First-principles data

Zr<sub>3</sub>Sc<sub>3</sub>Ru<sub>2</sub>Pt<sub>4</sub> (space group I4/mmm) was studied in rev-vdW-DF2, where its computed band gap equals 0.00 eV. Within rev-vdW-DF2, Sc<sub>2</sub>BiSe (space group R-3m) (remark: without LO-TO splitting) is found to have a top optical phonon of 228 cm-1. HfZrCO (space group P4/mmm) was studied in DFT-PBEsol, where its elastic constant C13 equals 91.64 GPa, its elastic constant C33 equals 581.0 GPa, its elastic constant C44 equals 100.4 GPa, its Poisson's ratio (Hill average) equals 0.267, its longitudinal speed of sound in a polycrystal equals 6.412 km/s and its transverse speed of sound in a polycrystal equals 3.613 km/s. Within mBEEF, TiCo<sub>5</sub> (space group P-62m) (remark: doubtful) is found to have a density of states within about 0.2 eV of the Fermi level of 0.866 states/eV per atom, a spin polarisation near the Fermi level of -57.82 % and a largest spin moment on one atom of 1.541 μB. Within DFT-r2SCAN, NbMoPt4 (space group Pmmm) is found to have a lattice constant a of 2.781 Å, a lattice constant b of 3.966 Å, a lattice constant c of 8.409 Å, a density of 17.35 g/cm³ and a mean distance to the nearest neighbour of 2.757 Å. LaHCl<sub>2</sub> (space group R3m) was studied in PET-MAD-S 1.6+D3(BJ) (machine-learned potential), where its lowest optical phonon at the zone centre (negative if imaginary) equals 143.1 cm⁻¹. Within SevenNet-0 (machine-learned potential), La<sub>6</sub>N<sub>2</sub>O<sub>2</sub>Se<sub>3</sub>S (space group Cm) is found to have a bulk modulus of 52 GPa. GaAlS<sub>2</sub>Se (space group Cm) was studied in DD-PBE0, where its computed band gap equals 3.11 eV. Gd<sub>3</sub>MoO<sub>6</sub> (space group R-3) was studied in PET-OMat-S (machine-learned potential) (remark: without LO-TO splitting), where its top optical phonon equals 560 cm-1. VMoN (space group P4/nmm) was studied in HISS, where its computed band gap equals 0.00 eV. ZnHfN<sub>2</sub> (space group I-42d) ((001)-plane biaxial strain: +0.8%) was studied in r2SCAN+D3(BJ), where its volume equals 13.4 Å³/atom. Within GFN1-xTB (tight binding), Ga<sub>2</sub>Al<sub>3</sub>As<sub>5</sub> (space group Cm) (1 GPa) is found to have a volume of 22.2 Å³/atom. BeCdGeSO<sub>3</sub> (space group P1) was studied in DFT-HSE06, where its mean electron mass equals 0.30 m_e. Within DFT-HSE06, CsMg<sub>4</sub>PAs<sub>2</sub> (space group P4/mmm) ((100)-plane biaxial strain: +1%) is found to have a computed band gap of 1.98 eV. Si7C (space group P-4m2) (-1.6% biaxial strain in the (110) plane) was studied in DFT-HSE06, where its volume equals 16.9 Å³/atom. AgZnAsSe<sub>4</sub> (space group I-4) was studied in SevenNet-l3i5 (machine-learned potential), where its volume equals 25.3 Å³/atom. Within HISS, BaSiF<sub>6</sub> (barium hexafluorosilicate) (space group R-3m) is found to have a lowest optical phonon at the zone centre (negative if imaginary) of 31.83 cm⁻¹. BaAg<sub>2</sub>GeSSe<sub>3</sub> (space group P1) was studied in DFT-r2SCAN (remark: without LO-TO splitting), where its top optical phonon equals 369 cm-1. In<sub>2</sub>CO (space group R-3m) was studied in DFT (LDA) (remark: without LO-TO splitting), where its top optical phonon equals 542 cm-1. Within LDA+SOC, FrLuSe<sub>2</sub> (space group R-3m) (remark: doubtful) is found to have a mean electron mass of 0.41 m_e. La2Lu2S4TeSe (space group C2) was studied in PET-OMAD-S (machine-learned potential) (remark: doubtful: the cell and its end members may not have kept one structure), where its energy of mixing from Lu4S4TeSe and La4S4TeSe in the C2/m structure equals 9.620 meV/atom. Hf2AlC (space group R-3m) was studied in DFT-HSE06, where its lowest optical phonon at the zone centre (negative if imaginary) equals 133.0 cm⁻¹. Within PET-MAD-S 1.6 (machine-learned potential), BeZnSi<sub>2</sub>Sb<sub>4</sub> (space group I-4) is found to have a shear modulus (Hill average) of 34.69 GPa, a Young's modulus (Hill average) of 87.01 GPa, an elastic constant C11 of 89.69 GPa, an elastic constant C12 of 43.23 GPa, an elastic constant C13 of 43.20 GPa and an elastic constant C33 of 92.40 GPa. Rh<sub>6</sub>CuNiAl<sub>4</sub> (space group I4/mmm) was studied in PET-OMat-S (machine-learned potential), where its lowest optical phonon at the zone centre (negative if imaginary) equals 80.28 cm⁻¹. berndtite (tin disulfide) (space group P-3m1) (applied [0001]–[11-20] shear of +2.25%) was studied in sX-LDA, where its computed band gap equals 1.91 eV. In experiments on unstrained SnS2 (hexagonal, P-3m1), the band gap is 2.22 eV (300 K). Within DFT-r2SCAN, PtPdSr₂O₆ (space group No. 149) is found to have a hole mass (harmonic mean over directions) of 2.538 m_e, a highest zone-centre vibration of the computed cell of 627.9 cm⁻¹ and an energy of mixing from SrPdO3 and SrPtO3 in the P6322 structure of -2.100 meV/atom. Ta<sub>2</sub>Mo<sub>3</sub>C<sub>2</sub>N<sub>3</sub> (space group P-6m2) was studied in PBEsol+SOC, where its density of states within about 0.2 eV of the Fermi level equals 0.295 states/eV per atom. Within HSE12, CdHfN<sub>2</sub> (space group R-3m) is found to have a computed band gap of 3.25 eV. Within MACE-MPA-0 (machine-learned potential), Ba2AuP (space group Fm-3m) is found to have a longitudinal speed of sound in a polycrystal of 2.784 km/s, a transverse speed of sound in a polycrystal of 1.545 km/s and an elastic Debye temperature of 162.4 K. Within DFT-HSE06, HfB (hafnium monoboride) (space group Cmcm) (fixed NbB cell) is found to have a computed band gap of 0.00 eV. When unstrained HfB (phase not stated) is measured, the band gap is 0 eV (a metal, no gap). Ca<sub>4</sub>SnAs (space group P4/mmm) was studied in r2SCAN+D3(BJ), where its energy of formation equals -0.93 eV/atom. WTiC (space group P-3m1) was studied in r2SCAN+SOC, where its density of states within about 0.2 eV of the Fermi level equals 0.591 states/eV per atom.